Calculated properties

GGA-PBEsol predicts that a (11-20) slab of CoNiAl6 (R3m) (5.5 Å thick film) has an E_vac − EF of 4.27 eV. v2-sregTM predicts that a (100) slab of Zr2In (C2/m) (11.5 Å thick film) has an E_vac − EF of 4.44 eV. HISS predicts that the (110) surface of Zr4NiZn3 (P4/mmm) (9.2 Å film) has an E_vac − EF of 4.16 eV. vdW-DF3-opt2 predicts that a (110) slab of MgPtAs (F-43m) (10.7 Å thick film) has an E_vac − EF of 4.53 eV. GGA-PBEsol gives a neutral Hf vacancy (V(Hf)) (site 1 of 2) in a sheet of Hf3PtS8 (36-atom simulation cell) (remark: doubtful) an E_vac − EF of 6.44 eV. In experiments on the (001) surface of Ta (Im-3m), the work function is 4.15 eV (single crystal, (001) face). GGA-PBEsol gives a (001) slab of body-centered cubic Ta (14.8 Å thick film) an E_vac − EF of 3.88 eV. GGA-PBEsol predicts that the (100) surface of Y2Cr2CSi2 (C2/m) (8.5 Å film) has an E_vac − EF of 3.71 eV. r²SCAN gives a (010) slab of WSb2S (C2/m) (6.4 Å thick film) an E_vac − EF of 4.23 eV. LDA predicts that a (11-20) slab of NbAuAl (P-6m2) (8.7 Å thick film) (remark: doubtful: the smearing may have much effect on the result) has an E_vac − EF of 4.54 eV. GGA-PBEsol predicts that a (100) slab of SrPt2InSb (P21/m) (9.4 Å thick film) has an E_vac − EF of 3.91 eV. r²SCAN predicts that a (010) slab of PtNi2 (C2/m) (3.7 Å thick film) has an E_vac − EF of 5.24 eV. GGA-PBEsol predicts that a slab cut parallel to the (100) plane of TaNb8 (approx. thickness 10 Å, Cr instead of the outermost Nb) has an E_vac − EF of 3.84 eV. When Pt (Fm-3m) is measured, the work function is 5.36 eV (approximate value). HSE gives a (311) slab of Pt (9.5 Å thick film) an E_vac − EF of 5.64 eV. LDA predicts that a (110) slab of Hf4IrAu (P4/mmm) (6.8 Å thick film) has an E_vac − EF of 3.65 eV. r²SCAN gives the (110) surface of YRhPdIn (F-43m) (9.4 Å film) an E_vac − EF of 3.64 eV. HSE predicts that a (110) slab of MgZrRhZn (F-43m) (9.1 Å thick film) has an E_vac − EF of 3.78 eV. r²SCAN predicts that the (110) surface of Ti2MoCu (P4/mmm) (4.5 Å film) has an E_vac − EF of 4.29 eV. GGA-PBEsol predicts that a (110) slab of BeGeSb2 (I-42d) (10.3 Å thick film) has an E_vac − EF of 4.67 eV. r²SCAN predicts that the (10-10) surface of Fe3Al2Si (P63/mmc) (8.3 Å film) has an E_vac − EF of 4.55 eV. GGA-PBEsol predicts that a (10-10) slab of Hf3Cu4Si2 (P-62m) (16.2 Å thick film) has an E_vac − EF of 3.58 eV. r2SCAN+SOC predicts that a (010) slab of Ca2PdCuAl4 (Amm2) (10.4 Å thick film) has an E_vac − EF of 3.78 eV. r²SCAN predicts that a (100) slab of VRh (Cmmm) (11.5 Å thick film) has an E_vac − EF of 4.58 eV. r2SCAN+rVV10 predicts that the (10-10) surface of MoCo5 (P-62m) (15.1 Å film) (remark: doubtful) has an E_vac − EF of 4.62 eV. HSE gives a slab cut parallel to the (010) plane of LaYIrGa (slab thickness of about 10 Å, indexed in the ordered cell, Ga atoms nearest the surface replaced with Sn) an E_vac − EF of 3.12 eV. r²SCAN gives a (10-11) slab of Ti2Au2C (R-3m) (10.5 Å thick film) an E_vac − EF of 3.78 eV. HSE gives a (100) slab of BaAuNiSn2 (P4/nmm) (4.7 Å thick film) an E_vac − EF of 2.90 eV. HISS gives a (100) slab of AgIn4 (I4/m) (10.3 Å thick film) an E_vac − EF of 4.15 eV. GGA-PBEsol gives the (010) surface of Mg2Ir2Al (Immm) (5.6 Å film) an E_vac − EF of 3.93 eV. WC gives a (100) slab of Y2Pt2In (P4/mbm) (11.5 Å thick film) an E_vac − EF of 2.82 eV. r²SCAN gives the (110) surface of HfGe2 (Cmcm) (3.7 Å film) an E_vac − EF of 3.65 eV. r2SCAN+D3(BJ)-ATM+SOC predicts that a (100) slab of HfZrAg (I4mm) (8.0 Å thick film) has an E_vac − EF of 3.37 eV. r2SCAN+SOC gives a (11-20) slab of YbPt2B (P6222) (3.6 Å thick film) an E_vac − EF of 3.75 eV.